Calculated properties

## Sc2GeSe4 [R3m], As substituting for Se (site 1 of 4), 1 in 16
r2SCAN meta-GGA results
remark: doubtful: it includes the strain energy of another functional's geometry
substitution energy: 1.28 eV

## FLuO3Se [No. 11], (0 1 0)-oriented surface, 6.9 Å slab
DFT (PBEsol) results
electron affinity: 2.61 eV

## F3HMgRb2, thin film exposing the (100) face, t_film ≈ 10 Å, surface ∥ parent {100}_tet, Tl replacing the outermost Rb
HSEsol results
electron affinity: 2.48 eV

## BrCs2N3 [No. 127], (1 0 0)-oriented surface, 12.5 Å slab
r2SCAN meta-GGA results
surface energy: 0.18 J/m²

## KO8S2V [No. 12], neutral O vacancy (site 1 of 3), 36-atom simulation cell
r2SCAN meta-GGA results
net spin moment of the cell: 6 μB
largest spin moment on one atom: 1.661 μB

## Fe6GaGe [P-6m2], neutral Fe vacancy (site 2 of 2), 24-atom cell
PBEsol+DMFT results
largest lasting moment of a d shell in the paramagnet: 1.535 μB
largest instantaneous moment of a d shell: 2.219 μB

## Pt2CuGa [I4/mmm], (100) surface, 7.9 Å film
DFT-LDA results
density of states within about 0.2 eV of the Fermi level: 0.417 states/eV per atom

## ordered SnS1.5Se0.25Te0.25 [No. 8], neutral Se on the S site (site 1 of 4), 24-atom cell, chemical potentials of the pure elements
PET-OMAD-S+D3(BJ) (machine-learned potential) results
defect formation energy: 0.32 eV

## In3Rh2 [No. 164], (0001)-oriented surface, 21.9 Å slab
DFT (PBEsol) results
theoretical band gap: 0.00 eV

## Mg3ZnO4 [R3m]
r2SCAN meta-GGA results
lattice constant a: 2.968 Å
lattice constant c: 59.49 Å

## IrP2 [P21/c], Ru substituting for Ir, 1 in 12
HSE06 hybrid DFT results
theoretical widest gap near the Fermi level: 1.172 eV
theoretical gap between filled and empty levels: 0.000 eV
measured: undoped IrP2 (arsenopyrite, P21/c): optical gap = 1.0 eV (powder, 295 K, approximate, diffuse reflectance)

## ordered K0.5Na0.5CdSb [No. 164], Sr at the K position, 1 of 4 replaced
MACE-MPA-0 (machine-learned potential) results
substitution energy: -0.76 eV

## CdPbSe4Sn2 [No. 6]
r²SCAN+rVV10 results
lattice constant a: 4.240 Å
lattice constant b: 4.221 Å
lattice constant c: 11.89 Å

## Cl4Ta [No. 12], neutral Cl vacancy (site 1 of 3), 40-atom supercell, Cl-rich conditions
r²SCAN+D3(BJ) results
defect formation energy: 4.33 eV

## Pt5Ru [No. 123]
DFT (PBEsol) results
energy of formation: -0.01 eV per atom

## CrGeMnV [No. 216], neutral Cr on the vanadium site, 32-atom cell, chemical potentials of the pure elements
PET-OMat-S (machine-learned potential) results
defect formation energy: 0.84 eV

## CoGaGe [No. 129]
SevenNet-0 (machine-learned potential) results
volume: 14.6 Å³ per atom

## Mg5Sn2 [No. 72], (0 1 0)-oriented surface, 14.1 Å slab
HSE06 hybrid DFT results
remark: doubtful: it includes the strain energy of another functional's geometry
surface energy: 0.62 J/m²

## α-MoB2 [P6/mmm], F substituting for B, 1 in 16
DFT (PBEsol) results
density of states within about 0.4 eV of the Fermi level: 0.439 states/eV per atom

## ordered Sn0.25Si0.75AsS [No. 1]
HSE06+D3 results
density: 3.466 g/cm³
mean distance to the nearest neighbour: 2.256 Å
lattice constant a: 6.422 Å
lattice constant b: 7.166 Å
lattice constant c: 7.533 Å
mean distance from Si to its 4 nearest neighbours: 2.275 Å

## AgPd5Sc4 [No. 123]
DFT (PBEsol) results
theoretical band gap: 0.00 eV

## F5Fr2OV [No. 107]
DFT (PBEsol) results
lowest optical phonon at the zone centre (negative if imaginary): 43.21 cm⁻¹

## Mn2S6Ta [No. 12]
rVV10 results
density of states within about 0.2 eV of the Fermi level: 0.426 states/eV per atom
spin polarisation near the Fermi level: -82.80 %
shear modulus (Hill average): 26.39 GPa
Young's modulus (Hill average): 65.71 GPa
largest spin moment on one atom: 2.532 μB
Poisson's ratio (Hill average): 0.245

## InIr4Se8 [No. 119]
r2SCAN meta-GGA results
density of states within about 0.4 eV of the Fermi level: 0.503 states/eV per atom

## Ni6CuAl5 [C2/m], Ga substituting for Ni (next to 7 Al, 1 Cu and 6 Ni), 1 in 12
HSE06 hybrid DFT results
density of states within about 0.4 eV of the Fermi level: 0.285 states/eV per atom

## Zr2Ir3PtSi4 [P-4m2], neutral Zr interstitial, 30-atom cell
DFT (PBEsol) results
density of states within about 0.4 eV of the Fermi level: 0.429 states/eV per atom

## Al9CuNiPt4 [No. 1], neutral Al vacancy (site 5 of 9), 45-atom cell, chemical potentials of the pure elements
r2SCAN meta-GGA results
defect formation energy: 2.54 eV

## Sr3Pd2Sn3 [C2/m], (010) surface, 7.0 Å film
HSE12s results
theoretical band gap: 0.00 eV

## Al2Pd8Sb [No. 12]
DFT (PBEsol) results
remark: without LO-TO splitting
top optical phonon: 337 cm⁻¹

## Ag6F8Sr [No. 148]
DFT (PBEsol) results
lattice constant a: 9.180 Å
lattice constant c: 9.413 Å

## Cr3Nb4 [No. 191]
HSE06 hybrid DFT results
theoretical band gap: 0.00 eV

## HfNb2Mo [P4/mmm], V substituting for Nb, 1 in 16
HSE06 hybrid DFT results
substitution energy: 0.32 eV